First-principles data

compound & symmetry & system & theory & remark & Gd–Sb nearest-neighbour bond length for charge +2 [Å] & off-center distance of the Gd dopant, charge state +2 [Å] & Gd–Sb nearest-neighbour bond length for charge +1 [Å] & off-center distance of the Gd dopant, charge state +1 [Å] & Gd–Sb nearest-neighbour bond length for charge 0 [Å] & off-center distance of the Gd dopant, charge state 0 [Å] \\
\hline
aluminum antimonide (AlSb) & F$\bar{4}$3m & Gd$_{\mathrm{Al}}$ & HSE & this charge state isn't settled & 3.03 & 1.21 & 2.96 & 0.81 & 2.91 & 1.78 \\